{"compound": "wurtzite AlSb", "system": "point defect Sb(Al), in the growth regime where the defect forms most readily", "method": "r²SCAN+rVV10 with HSE06 band edges", "remark": "further charges may be stable", "defect formation energy ΔH_D,q (q = -4, E_F = E_V) [eV]": 8.53}